We ran AM05 on intermetallic FeRh₅Pt₄ in #123 (remark: not the ground state) and found that its mean density of states in a window of roughly ±0.4 eV centred on E_F is 1.464 states/eV per atom, its spin polarisation of the electronic states near the Fermi level is 3.47 % and its largest single-site spin moment (m_max) is 2.458 Bohr magnetons.
We ran DFT (PBEsol) on Co substituting for B in BN in F-43m (3.7% Co) and found that its total magnetic moment per cell is 2 Bohr magnetons and its largest single-site spin moment (m_max) is 1.244 Bohr magnetons.
When an actinium oxychloride(100) slab in #129 (4.2-Å-thick slab) is calculated with optPBE-vdW (remark: doubtful: it includes the strain energy of another functional's geometry), the specific surface energy is 0.67 J m⁻².
We ran SG4 on a neutral Ca vacancy (next to 12 Al and 4 Ca) in BaCa3Al8 in P3m1 (36-atom cell) and found that its mean density of states in a window of roughly ±0.4 eV centred on E_F is 0.513 states/eV per atom.
When As1 In2 Mg4 N8 P1 in #6 is calculated with DFT (PBEsol), the polycrystalline shear wave velocity is 3.988 km s⁻¹ and the Debye characteristic temperature from elastic data is 572.6 K.
We ran BLYP on a substitutional Pb impurity at the Ga site (PbGa) in Ga3 Ge2 O14 Sr3 Ta1 in #150 (1 out of 6) and found that its total magnetic moment per cell is 1 Bohr magnetons and its largest single-site spin moment (m_max) is 0.231 Bohr magnetons.
When an intermetallic Ca₂CuAl₃(101̄0) slab in #194 (4.8-Å-thick slab) is calculated with r2SCAN meta-GGA, the theoretical bandgap is 0.00 eV.
When the titanium tungsten niobium oxide TiW₂NbO₈ in #35 is calculated with HSE06 hybrid DFT, the theoretical bandgap is 0.00 eV.
We ran DFT (PBEsol) on a neutral missing In atom (VIn) (site 3 of 3) in indium sulfide In₅S₇ in #12 (in the sulfur-rich limit, using a cell of 36 atoms) and found that its formation energy E_f is -0.40 eV.
When intermetallic Ni₂AgIn₂ in #156 is calculated with DFT-LDA (remark: doubtful: it includes the strain energy of another functional's geometry), the formation energy from the elements is -0.06 eV per atom.
We ran DFT (PBEsol) on C2 Ge4 Si5 Sn1 in #1 and found that its mean density of states in a window of roughly ±0.4 eV centred on E_F is 0.224 states/eV per atom.
When an intermetallic BaIr₂In₅(100) slab in #71 (6.5-Å-thick slab) is calculated with HSE06 hybrid DFT, the theoretical bandgap is 0.00 eV.